{"formula": "Na4Ge2Se5", "sg": "P-1", "xc": "r2SCAN+rVV10", "mean atomic volume [A^3/atom]": 24.6}
{"formula": "Nd2Nb3Si4", "sg": "P21/c", "xc": "r2SCAN", "mean atomic volume [A^3/atom]": 18.9}